First-principles data

Q: What does binary-encounter-Bethe (BEB) theory on Hartree-Fock orbitals with an ωB97M-V threshold give for gaseous GaH(NH2) (name: amidohydridogallium) (remark: not checked against measurements)?
A: The total electron-impact ionization cross section at 8 eV is 0.00435 Å², the total electron-impact ionization cross section at 10 eV is 0.302 Å², the total electron-impact ionization cross section at 12 eV is 0.708 Å², the total electron-impact ionization cross section at 15 eV is 1.53 Å², the total electron-impact ionization cross section at 20 eV is 2.85 Å² and the total electron-impact ionization cross section at 30 eV is 4.57 Å².

Task: estimate the binary-encounter-Bethe (BEB) theory on Hartree-Fock orbitals with an ωB97M-V threshold result for gaseous BH(NMe2) (name: (dimethylamido)hydridoboron) (remark: not checked against measurements).
Answer: total electron-impact ionization cross section at 8 eV 0.0908 Å², total electron-impact ionization cross section at 10 eV 0.415 Å², total electron-impact ionization cross section at 12 eV 0.840 Å², total electron-impact ionization cross section at 15 eV 1.56 Å², total electron-impact ionization cross section at 20 eV 3.57 Å² and total electron-impact ionization cross section at 30 eV 6.72 Å²